DFT results

At the transition-state theory on r²SCAN+rVV10 (no better than guessing on published processes) level, the initial uptake of tetrakis(tert-butoxo)hafnium after the inhibitor acetylacetone (enol) (100 Pa; a full layer wherever it stays) on bare Ru(0001) versus amorphous HfO2 with 6.7 OH per nm² (precursor at 10 Pa) (remark: this method missed its lab check on sticking probabilities; first steps on ideal surfaces, not a film's selectivity; one patch of a glass that a learned potential made; the limits are for a further step that takes 1 s or no time; this approach missed its lab check on selectivity; uptake on HfO2 may be too low) shows a lower limit of the common logarithm of the Ru(0001)-to-HfO2 uptake-rate ratio at 150 °C of 29.9, a lower limit of the common logarithm of the Ru(0001)-to-HfO2 uptake-rate ratio at 250 °C of 25.0, a lower limit of the common logarithm of the Ru(0001)-to-HfO2 uptake-rate ratio at 350 °C of 21.6, an upper bound on log10 of the uptake-rate ratio, Ru(0001) to HfO2, at 150 °C of 37.8, an upper bound on log10 of the uptake-rate ratio, Ru(0001) to HfO2, at 250 °C of 31.4 and an upper bound on log10 of the uptake-rate ratio, Ru(0001) to HfO2, at 350 °C of 27.0.